First-principles data

compound  case  method  remark  result
clean TiN(100) surface  reaction Ru(tmm)(CO)3 → Ru(tmm)(CO)2* + CO* (Ru(tmm)(CO)3 = tricarbonyl(trimethylenemethane)ruthenium) at a full inhibitor layer of 2,2,6,6-tetramethyl-3,5-heptanedione (enol) (bound by Hthd → C11H19O2* + ½ H2; 1.7 per nm²), 1.78 nm² cell, gas at 10 Pa  transition-state theory on optB88-vdW//r²SCAN+rVV10  not checked against measurements; from a constrained structure, not a true saddle; with estimated vibrations  Arrhenius activation energy of the reaction from the adsorbed state (250 °C) 0.95 eV; log10 of the rate constant of the reaction from the adsorbed state in s⁻¹ (250 °C) 2.2; log10 of the reverse rate constant in s⁻¹ (250 °C) 7.1; log10 of the forward rate per site in s⁻¹, ignoring the reverse reaction (250 °C) -6.1
pristine Cu(111)  reaction Ru(EtCp)(dmpd) → C14H19Ru* + H* (by C-H scission; Ru(EtCp)(dmpd) = (2,4-dimethylpentadienyl)(ethylcyclopentadienyl)ruthenium) at a full inhibitor layer of aniline (bound by aniline → C6H6N* + ½ H2; 5.4 per nm²), less one molecule per cell,, 1.48 nm² cell, gas at 10 Pa  transition-state theory on rev-vdW-DF2//r²SCAN+rVV10  not checked against measurements; a structure isn't fully relaxed; a surface atom is drawn up, over an unknown barrier; from a constrained structure, not a true saddle; with estimated vibrations  Arrhenius activation energy of the reaction from the adsorbed state (250 °C) 3.04 eV; log10 of the rate constant of the reaction from the adsorbed state in s⁻¹ (250 °C) -15.2; log10 of the reaction probability per collision (250 °C) -29.8
a-HfO2 (6.7 OH/nm²)  reaction O-H* + HfCpCl3 → O-HfCl3* + CpH (HfCpCl3 = trichloro(cyclopentadienyl)hafnium) at a full inhibitor layer of acetic acid (bound by AcOH + OH* → C2H3O2* + H2O; 6.7 per nm²), less one molecule per cell,, 1.19 nm² cell, gas at 10 Pa  transition-state theory on optB88-vdW//r²SCAN+rVV10  not checked against measurements; a lower path may exist; a surface atom is drawn up, over an unknown barrier; an unconfirmed saddle; one patch of a glass that a learned potential made; the top may be a constrained point on the way into the layer; with estimated vibrations  Arrhenius activation energy of the reaction from the adsorbed state (250 °C) 1.73 eV; log10 of the rate constant of the reaction from the adsorbed state in s⁻¹ (250 °C) -3.6; log10 of the reverse rate constant in s⁻¹ (250 °C) 0.9; log10 of the reaction probability per collision (250 °C) -10.2
a-SiO2 (4.1 OH/nm²)  reaction O-H* + Ir(MeCp)(chd) → O-Ir(chd)* + MeCpH (Ir(MeCp)(chd) = (1,3-cyclohexadiene)(methylcyclopentadienyl)iridium) at a full inhibitor layer of (dimethylamino)trimethylsilane (bound by SiMe3(NMe2) + H* → SiC3H9* + C2H7N; 2.8 per nm²), less one molecule per cell,, 1.45 nm² cell, gas at 10 Pa  transition-state theory on rev-vdW-DF2//r²SCAN+rVV10  not checked against measurements; one patch of a glass that a learned potential made; the slab has a lower form; with estimated vibrations  Arrhenius activation energy of the reaction from the adsorbed state (250 °C) 1.84 eV; log10 of the rate constant of the reaction from the adsorbed state in s⁻¹ (250 °C) -4.2; log10 of the reverse rate constant in s⁻¹ (250 °C) 8.3; log10 of the reaction probability per collision (250 °C) -17.6